normal spinel MgIn2O4, ion: Mg, by: vacancy
functional: the learned potential PET-MAD (on structures that it relaxed and DFT didn't)
MLIP energy barrier for magnesium migration via the vacancy mechanism: 0.52 eV
Mg vacancy migration barrier for 3D diffusion (machine-learning potential): 0.52 eV